Computed values

Calculations on Ag on Zr's site in monoclinic ZrO2 (space group P21/c) (charge +2, spin 1/2, about C1 symmetry, nucleus: O with 3 Zr at 2.07 to 2.13 Å, 2.67 Å from the atom with the most spin) with HSE06 (remark: a lower, rearranged state exists; the sign means little, as η is near 1) yield a quadrupole coupling eQVzz/h of ¹⁷O of -0.54 MHz and a field-gradient asymmetry η of 0.93.

With r2SCAN on HSE06 geometries, we obtain for a defect pair of F substituting for O and In substituting for Hf in baddeleyite-type hafnium oxide (charge +1, spin 1/2, on the O site with 3 Hf at a mean 2.08 Å, about C1 symmetry, nucleus: O with 2 Hf at 2.04 to 2.10 Å and 1 In at 2.09 Å, 2.81 Å from the atom with the most spin) a quadrupole coupling eQVzz/h of ¹⁷O of -2.15 MHz and a net spin on the atom (in its Voronoi cell) of 0.047 electrons.

Calculations on Ag substituting for Hf in ordered Hf0.5Zr0.5O2 (space group Pc) (polar orthorhombic phase, Hf and Zr in alternate (001) planes, charge +1, spin 1, about C1 symmetry, nucleus: O with 2 Hf at 2.09 to 2.13 Å, 1 O at 2.19 Å and 1 Zr at 2.20 Å, 6.3 Å from the atom with the most spin) with r2SCAN on HSE06 geometries (remark: a lower, rearranged state exists) yield a quadrupole coupling eQVzz/h of ¹⁷O of -4.61 MHz and a net spin on the atom (in its Voronoi cell) of 0.346 electrons.

With r2SCAN on HSE06 geometries, we obtain for a defect pair of H at an interstitial site and H at an interstitial site in theta-alumina (charge +1, spin 1/2, about C1 symmetry, nucleus: O with 3 Al at 1.74 to 1.83 Å, 2.46 Å from the atom with the most spin) (remark: this charge is never the stable one) a quadrupole coupling eQVzz/h of ¹⁷O of 3.40 MHz and a net spin on the atom (in its Voronoi cell) of 0.042 electrons.